DFT results

Q: What does r2SCAN meta-GGA give for Sc6GeSb2Te3 (C2/m)?
A: The unsigned quadrupole coupling constant (QCC) of Sb is 10.0 MHz and the highest NQR transition frequency for Sb is 2.92 MHz.

Q: What does r2SCAN meta-GGA give for BaCuZn (P63/mmc)?
A: The unsigned quadrupole coupling constant (QCC) of Cu is 22.1 MHz, the highest NQR transition frequency for Cu is 11.0 MHz, the Vzz(Zn) is 6.67 ×10²¹ V/m², the EFG asymmetry (Zn) is 0.00, the unsigned quadrupole coupling constant (QCC) of Zn is 19.7 MHz and the highest NQR transition frequency for Zn is 5.90 MHz.

Q: What does r2SCAN meta-GGA give for ScHfGa2 (Amm2)?
A: The unsigned quadrupole coupling constant (QCC) of Hf is 354 MHz and the highest NQR transition frequency for Hf is 73.5 MHz.

Q: What does r2SCAN meta-GGA give for Ca2ScIrO6 (P21/c)?
A: The unsigned quadrupole coupling constant (QCC) of Sc is 3.80 MHz and the highest NQR transition frequency for Sc is 0.755 MHz.

Task: estimate the r²SCAN+U result for CsCrTiF6 (C2).
Answer: unsigned quadrupole coupling constant (QCC) of Ti 20.7 MHz and highest NQR transition frequency for Ti 4.41 MHz

Task: estimate the r2SCAN meta-GGA result for ThMn2Ge2 (I4/mmm).
Answer: unsigned quadrupole coupling constant (QCC) of Mn 9.52 MHz, highest NQR transition frequency for Mn 2.86 MHz, Vzz(Ge) 10.4 ×10²¹ V/m², EFG asymmetry (Ge) 0.00, unsigned quadrupole coupling constant (QCC) of Ge 49.2 MHz and highest NQR transition frequency for Ge 8.21 MHz

Q: What does r²SCAN+rVV10 give for BaCuSb2 (P4/nmm)?
A: The unsigned quadrupole coupling constant (QCC) of Cu is 1.93 MHz and the highest NQR transition frequency for Cu is 0.966 MHz.

Task: estimate the r2SCAN meta-GGA result for MoCo2Ir (Cmcm).
Answer: unsigned quadrupole coupling constant (QCC) of Co 20.8 MHz and highest NQR transition frequency for Co 4.09 MHz